Computed values

optB88-vdW//rev-vdW-DF2 predicts that AlCpI2 adsorbed on Al/Cu-terminated θ-CuAl2(101) (remark: the same calculation in rev-vdW-DF2 missed its lab check) has a binding energy to the surface (negative if bound) of -2.02 eV and a formation energy relative to Al(s), CH4(g), HI(g) and H2(g) of 1.66 eV.
ωB97M-V/SMD//B3LYP-D4 gives the first transition state in the aqueous cleavage of the Si-H bond of SiH2(OH)-H by HF2⁻ (3 further explicit waters, etchant at 1 mol/L, associative path; at this point: Si-F forms) a Wiberg bond index (WBI) for the Si-H bond to the departing group of 0.90, an IAO partial charge of the central Si of 1.03 e, an IAO partial charge of the leaving hydrogen atom of -0.20 e and a WBI(Si–F, forming) of 0.19.
r2SCAN predicts that an O atom (bonded to 1 In and 3 Zn; 3.33 Å from the defect) at an O vacancy (charge 0; the missing O was bonded to 4 Zn; nearest metals Zn at 1.4 Å, Zn at 1.6 Å, Zn at 1.7 Å, Zn at 2.3 Å and Zn at 3.1 Å) in amorphous indium-zinc oxide (1:2 In:Zn) (remark: such values missed their lab check; a learned potential made the glass) has an electric quadrupole coupling constant C_Q of the O-17 nucleus of -1.44 MHz and an asymmetry parameter η of the electric field gradient tensor of 0.50.
transition-state theory on RPBE//r2SCAN+rVV10 predicts that the reaction O-H* + O-AlBr2* → (O)2AlBr* + HBr (later ligand exchange; following O-H* + AlBr3 → O-AlBr2* + HBr; the grafted Al is bonded to one O and one OH of the surface) on a-SiO2 surface, OH coverage 4.1 nm⁻² (surface supercell of 1.45 nm²) (remark: r2SCAN+rVV10 missed its lab check on barriers; one patch of a glass that a learned potential made; the products lie above the transition state) has a lg(k/s⁻¹) at 100 °C of -2.2, a lg(k/s⁻¹) at 200 °C of 1.2, a lg(k/s⁻¹) at 300 °C of 3.3 and a lg(k/s⁻¹) at 400 °C of 4.9.